ZrHfS₂Te₂ (Pm), 2D form, 2 layers by DFT (LDA) => vacuum work function 4.99 eV
SrFe₂As₂ (Sr-122) (I4/mmm), (101) surface, 11.3 Å film by DFT-r2SCAN (remark: doubtful) => DOS near EF (about ±0.2 eV) 0.890 states/eV per atom
Ti2NbTa2C5 (Cm), neutral Ti-on-Ta antisite (site 1 of 2), 30-atom cell, from the pure elements by DFT-r2SCAN (remark: doubtful: it includes the strain energy of another functional's geometry) => E_form -0.60 eV
GaAl2F9 (Cmmm), Cl substituting for F (site 4 of 4), 1 in 18 by DFT-PBE (remark: doubtful: it includes the strain energy of another functional's geometry) => energy of substitution 3.87 eV
IrCuAl2 (Cmme), (110) surface, 8.7 Å film by PBE+rVV10L => computed energy gap 0.00 eV
Co2SiO4 (Fd-3m) by HSE03 => magnetization M 0.86 Bohr magnetons per atom
Cu (copper), (311) surface, 12.8 Å film by DFT-PBE (remark: doubtful: it includes the strain energy of another functional's geometry) => surface energy σ 1.91 J/m² [experiment: Cu (Fm-3m): mean surface energy 1.67 J/m² (solid-vapour, used for boundary data at 1065 C)]
Si₂CGe (R3m), arsenic at the germanium position, 1 in 7 by DFT-PBEsol => DOS near EF (about ±0.4 eV) 0.222 states/eV per atom